Formula; Symmetry; Case; Method; Remark; VBM depth below vacuum [eV]; experimental value
K2AuCoO4; Amm2; (010) facet, t_film = 4.4 Å; DFT-HSE06; -; 4.58; -
Rb2MgCl2I2; I4/mmm; (100) surface, 7.6 Å film; DFT-PBEsol; -; 5.25; -
MgSbSe2I; C2/m; (010) facet, t_film = 4.0 Å; HISS+SOC; -; 6.73; -
BaSrMgAs2; Cmc21; (110) facet, t_film = 13.1 Å; DFT (LDA); -; 3.09; -
CsTiO6I; P312; (11-20) facet, t_film = 10.4 Å; DFT-HSE06; -; 8.52; -
Ba2MgAsSb; Cmc21; (100) facet, t_film = 7.1 Å; SG4; -; 3.37; -
SrCuP; P-6m2; (11-20) facet, t_film = 10.1 Å; r2SCAN+SOC; -; 3.17; -
Si4CGe3; I-42m; (100) facet, t_film = 7.9 Å; DFT-r2SCAN; -; 4.92; -
ordered UO2Br0.25Cl0.75; -; two-dimensional crystal; DFT-HSE06; doubtful; 7.48; -
Ga5AlN3Sb3; Cm; (010) facet, t_film = 16.7 Å; rev-vdW-DF2; -; 4.82; -
TiSn2S6; P-31m; two-dimensional crystal, layer number N = 1; v2-sregTM; -; 6.91; -
Cd4Se3Te; R3m; (11-20) surface, 10.9 Å film; HISS; -; 6.25; -
Cu2GeSSe2; Cmc21; (100) facet, t_film = 17.3 Å; HSEsol+SOC; -; 5.48; -
Sb2Te3; P-3m1; sheet, 3 layers; HSE06+D3; -; 4.91; -
ordered In0.5Al0.5P0.25As0.75; P3m1; (11-20) facet, t_film = 10.3 Å; DFT-HSE06; -; 5.53; -
LaRhNP; P4/nmm; (100) surface, 3.9 Å film; DFT-PBEsol; -; 3.14; -
ordered In0.25Ga0.75Se0.75S0.25; -; two-dimensional crystal; optPBE-vdW; -; 6.08; -
BaMg2O3; Immm; (100) facet, t_film = 8.9 Å; r2SCAN+D3(BJ); -; 4.42; -
ordered Ga0.5Al0.5Se0.5S0.5; P-3m1; two-dimensional crystal, 4-layer slab; DFT-r2SCAN; -; 6.25; -
ordered Cs0.8K0.2H; -; (11-20)-cut slab, about 9 Å thick, orientation given in the ordered crystal's axes, with thallium in place of the outermost cesium; DFT-r2SCAN; -; 4.10; -
BaN3Cl; P21/m; (010) facet, t_film = 6.7 Å; BEEF-vdW; -; 5.89; -
AlSb; P42/mnm; (100) facet, t_film = 11.2 Å; SOGGA; -; 4.91; AlSb (F-43m): ionisation energy 5.2 eV
MoSeTe; -; two-dimensional crystal; DFT-HSE06; -; 5.44; -
KTlSe2; I4/mcm; (101) facet, t_film = 13.2 Å; WC; -; 4.94; -
CsTeSe3; P21/c; (001) facet, t_film = 6.5 Å; DFT-r2SCAN; -; 3.86; -
Lu2ZrO5; -; (001)-cut slab, about 11 Å thick, orientation given in the ordered crystal's axes, with yttrium in place of the outermost lutetium; DFT-r2SCAN; -; 4.41; -
HfPt2Se3Te3; Cm; two-dimensional crystal, 2-layer slab; r2SCAN+D3(BJ); -; 4.80; -
ordered In0.75Ga0.25Se0.75S0.25; -; Se_S⁰ defect in a sheet, 32 atoms/cell; DFT-PBEsol; doubtful; 6.05; -
RbScO2; -; (110) film, about 10 Å thick (on the ordered crystal's own axes); SCAN+rVV10; -; 4.51; -
Hf2ZrS4Se2; Cm; two-dimensional crystal, layer number N = 1; DFT-PBEsol; -; 5.95; -
La2PdNiSb2; P-6m2; (11-20) facet, t_film = 6.7 Å; DFT-HSE06; -; 4.00; -
CaCuBi; Pnma; (010) facet, t_film = 11.5 Å; DFT-HSE06; -; 3.64; -